Computed values

r²SCAN gives tetragonal MgYZn2Ga [I-4m2, No. 119] a volume of 19.1 Å^3/atom. r²SCAN gives tetragonal BaCu2Sb2 [P4/nmm, No. 129] a volume of 23.6 Å^3/atom. optB88-vdW predicts that hexagonal NaCuS [P6_3/mmc, No. 194] has a volume of 18.5 Å^3/atom. LDA predicts that monoclinic ordered Sc0.25Al0.75N [Pm, No. 6] has a volume of 11.0 Å^3/atom.